Simulation summary

With DFT-PBE, we obtain for the (010) surface plane of monoclinic SiO₂ [Cc] (film 8.8 angstroms in thickness) a surface formation energy of 1.72 J/m^2. In the lab, SiO2 (phase not stated) shows a mean surface energy of 0.287 J/m². Calculations on the (110) surface of Sc3Al2N5 [I4/mmm] (6.5 Å film) with SevenNet-0 (machine-learned potential) yield a surface formation energy of 0.91 J/m^2. With MACE-MPA-0 (machine-learned potential), we obtain for the (010) surface plane of orthorhombic Co₄Pd [Immm] (film 7.1 angstroms in thickness) a surface formation energy of 2.23 J/m^2. Calculations on the (100) surface plane of monoclinic Mg₂ZnO₃ [P2₁/m] (film 10.2 angstroms in thickness) with rigid-ion Morse (force field) yield a surface formation energy of 2.74 J/m^2. With DFT-PBEsol, we obtain for the (10-11) surface of Sc2O3 [P-3m1] (10.3 Å film) a surface formation energy of 2.03 J/m^2. With DFT-PBE, we obtain for the (11-20) surface of Li2ZnSi3 [P3m1] (6.1 Å film) a surface formation energy of 0.76 J/m^2. Calculations on the (110) surface plane of fcc Ti (film 10.0 angstroms in thickness) with WC yield a surface formation energy of 2.23 J/m^2. As measured, Ti (P63/mmc) has a mean surface energy of 1.7 J/m². Calculations on the (10-10) surface of wurtzite GaN [P63mc] (5.5 Å film) with DFT-PBEsol yield a surface formation energy of 1.62 J/m^2. With DFT-PBE, we obtain for the (100) surface plane of orthorhombic TaWO₄ [Cmmm] (film 7.0 angstroms in thickness) (remark: doubtful: it includes the strain energy of another functional's geometry) a surface formation energy of 1.32 J/m^2. With PBE+D3(BJ), we obtain for the (010) surface plane of orthorhombic Sr₃As₄ [Fdd2] (film 8.9 angstroms in thickness) (remark: doubtful: it includes the strain energy of another functional's geometry) a surface formation energy of 0.72 J/m^2. With PET-OMat-S (machine-learned potential), we obtain for the (11-20) surface of AlB2-type TaB2 [P6/mmm] (4.6 Å film) a surface formation energy of 2.71 J/m^2. With BLYP, we obtain for the (112̄0) surface plane of trigonal NiCo₂Si₆ [P3̄m1] (film 5.6 angstroms in thickness) (remark: doubtful: it includes the strain energy of another functional's geometry) a surface formation energy of 0.97 J/m^2. With DFT-PBEsol, we obtain for the (001) surface plane of rocksalt CdO (film 11.9 angstroms in thickness) (remark: doubtful: it includes the strain energy of another functional's geometry) a surface formation energy of 0.75 J/m^2. In the lab, CdO (Fm-3m) shows a mean surface energy of 0.5 J/m² (rough surface enthalpy from heat of dissolution of powder, heat of solution calorimetry). With PET-OMat-S (machine-learned potential), we obtain for the (112̄0) surface plane of hexagonal Ba₂ScCAs [P6̄m2] (film 6.3 angstroms in thickness) a surface formation energy of 0.21 J/m^2. With PBE+D3, we obtain for the (111) surface plane of L12-ordered Au₃Cu (film 11.5 angstroms in thickness) (remark: doubtful: it includes the strain energy of another functional's geometry) a surface formation energy of 1.66 J/m^2. With DFT-PBEsol, we obtain for the (101̄0) surface plane of trigonal Zr₂TiN₃ [P3̄m1] (film 5.5 angstroms in thickness) a surface formation energy of 2.87 J/m^2.